Simulation summary

r2SCAN gives intragranular diffusion of Mo in bulk Ir (remark: this method missed its lab check) a Mo–V pair migration energy (Ir sites) of 3.04 eV.